Simulation summary

[PBEsol + transition-state theory with r²SCAN vibrations] rhodium monovacancy on the mixed rhodium–silicon termination of MnP-type RhSi(010), unreconstructed surface (remark: the same calculation in r2SCAN missed its lab check on pure metals' adatoms): log10 of the defect's own diffusion coefficient in cm²/s at 300 °C (along [100]) = -9.7, log10 of the surface mass-transport diffusivity δD in cm³/s at 100 °C (along [100], stoichiometric crystal) = -33.3, log10 of the surface mass-transport diffusivity δD in cm³/s at 300 °C (along [100], stoichiometric crystal) = -24.4, log10 of the surface mass-transport diffusivity δD in cm³/s at 400 °C (along [100], stoichiometric crystal) = -21.9
[r²SCAN + transition-state theory with r²SCAN vibrations] the Al adatom on Al/Rh-terminated CsCl-type RhAl(110), ideal cut (remark: this method missed its lab check on pure metals' adatoms; uses lower magnetic states in which it wasn't relaxed): log10 of the defect's own diffusion coefficient in cm²/s at 300 °C (across [001]) = -8.9, log10 of the surface mass-transport diffusivity δD in cm³/s at 100 °C (across [001], stoichiometric crystal) = -32.1, log10 of the surface mass-transport diffusivity δD in cm³/s at 300 °C (across [001], stoichiometric crystal) = -24.5, log10 of the surface mass-transport diffusivity δD in cm³/s at 400 °C (across [001], stoichiometric crystal) = -22.4
[RPBE + transition-state theory with r²SCAN vibrations] cubic Al₃Li (Pm3̄m), interstitial Al (Alᵢ) (remark: the same calculation in r2SCAN missed its lab check on diffusion in compounds; its lowest form is Al on Li's site plus Li interstitial; the barrier is too low for transition-state theory; an unusually small prefactor, for which the harmonic approximation is untested): log10 of the defect's own diffusion coefficient in cm²/s at 300 °C = -1.4
[RPBE + transition-state theory with r²SCAN vibrations] Al adatom on Al/Ni-terminated D513 Ni2Al3(01-11), ideal bulk truncation, energetically most favorable termination (remark: the same calculation in r2SCAN missed its lab check on pure metals' adatoms; this ideal face wouldn't be stable in equilibrium): log10 of the defect's own diffusion coefficient in cm²/s at 300 °C (along [100]) = -6.1, log10 of the surface mass-transport diffusivity δD in cm³/s at 100 °C (along [100], stoichiometric crystal) = -19.5, log10 of the surface mass-transport diffusivity δD in cm³/s at 300 °C (along [100], stoichiometric crystal) = -16.3, log10 of the surface mass-transport diffusivity δD in cm³/s at 400 °C (along [100], stoichiometric crystal) = -15.5
[r²SCAN + transition-state theory with r²SCAN vibrations] tetragonal Mo₅Si₃ (I4/mcm), substitutional Mo on the Si sublattice paired with a single Si vacancy (remark: this method missed its lab check on diffusion in compounds): log10 of the defect's own diffusion coefficient in cm²/s at 300 °C (along c) = -34.3
[r²SCAN + transition-state theory with r²SCAN vibrations] Zr4Al3 (P6/mmm), interstitial Zr (remark: this method missed its lab check on diffusion in compounds; its lowest form is Zr on Al's site plus Al interstitial; a lower path may exist): log10 of the defect's own diffusion coefficient in cm²/s at 300 °C (in the basal plane) = -7.3
[PBEsol + transition-state theory with r²SCAN vibrations] orthorhombic Ni₂Si (Pnma), Si vacancy (VSi) (remark: the same calculation in r2SCAN missed its lab check on diffusion in compounds; a lower path may exist): log10 of the defect's own diffusion coefficient in cm²/s at 300 °C (along c) = -21.1
[r²SCAN + transition-state theory with r²SCAN vibrations] Al2Y (Fd-3m), interstitial Y (remark: this method missed its lab check on diffusion in compounds; its lowest form is Y on Al's site plus Al interstitial; a lower path may exist): log10 of the defect's own diffusion coefficient in cm²/s at 300 °C = -15.5
[RPBE + transition-state theory with r²SCAN vibrations] the Pt vacancy on Pt-terminated I4/mmm Pt2Si(101), ideal cut, lowest-energy termination (remark: the same calculation in r2SCAN missed its lab check on pure metals' adatoms; this ideal face wouldn't be stable in equilibrium): log10 of the defect's own diffusion coefficient in cm²/s at 300 °C (across [010]) = -10.8
[RPBE + transition-state theory with r²SCAN vibrations] monoclinic Al₈Mo₃ (C2/m), Mo vacancy (VMo), β = 101° (remark: the same calculation in r2SCAN missed its lab check on diffusion in compounds; a lower path may exist; uses lower magnetic states in which it wasn't relaxed): log10 of the defect's own diffusion coefficient in cm²/s at 300 °C (along c) = -34.4
[r²SCAN + transition-state theory with r²SCAN vibrations] orthorhombic PdSi (Pnma), Pd vacancy (VPd) (remark: this method missed its lab check on diffusion in compounds; a lower path may exist): log10 of the defect's own diffusion coefficient in cm²/s at 300 °C (along a) = -20.7
[r²SCAN + transition-state theory with r²SCAN vibrations] Al vacancy on Al/Ta-terminated D022 Al3Ta(112), unreconstructed surface (remark: this method missed its lab check on pure metals' adatoms; its lowest form is Ta vacancy plus Ta on Al's site): log10 of the defect's own diffusion coefficient in cm²/s at 300 °C (along [11-1]) = -20.2, log10 of the surface mass-transport diffusivity δD in cm³/s at 100 °C (along [11-1], stoichiometric crystal) = -54.4, log10 of the surface mass-transport diffusivity δD in cm³/s at 300 °C (along [11-1], stoichiometric crystal) = -38.5, log10 of the surface mass-transport diffusivity δD in cm³/s at 400 °C (along [11-1], stoichiometric crystal) = -34.1